Computed values

paramontroseite vanadium dioxide, neutral missing O atom (Va_O), in the oxygen-rich limit / r2SCAN meta-GGA / defect formation energy 2.75 eV
YMoC2 [Pnma] / GGA-PBEsol / formation energy -0.33 eV per atom
Y₂ZrN₃ [No. 164], (101̄3) surface / r2SCAN meta-GGA / surface energy γ 1.62 J m-2
Mg₁₆TaNb₃₁O₉₆ [No. 1] / HSE06 hybrid DFT / computed bandgap energy 5.21 eV
Zr₃₆VGe₁₇N₁₈ [No. 187] / r2SCAN meta-GGA / ρ_calc 7.00 g/cm3 / energy relative to the most stable decomposition products 164 meV/atom / cohesion energy 6.28 eV per atom / electronic DOS g(EF) 0.39 per eV per atom
Bi₆O₈S [No. 148] / r2SCAN meta-GGA / mean atomic volume 18.7 Å3/atom
CoNiB [Fmmm], (113) surface / r2SCAN meta-GGA / adsorption energy of intact NH₃ (r²SCAN) -1.11 eV
Cr₄Ni₁₅Ga [No. 123] / r2SCAN meta-GGA / net magnetization 0.39 μB per atom
RbCuThTe₃ [No. 63] / r2SCAN+rVV10 / formation energy -1.16 eV per atom
Tb₂FeC₄ [No. 72] / r2SCAN meta-GGA / rigidity modulus 69 GPa / Young modulus 179 GPa
lead nickelate [No. 161] / r2SCAN meta-GGA / net magnetization 0.00 μB per atom
RbZnBr3 [P21] / r2SCAN meta-GGA / ion-clamped dielectric constant (r²SCAN) 2.62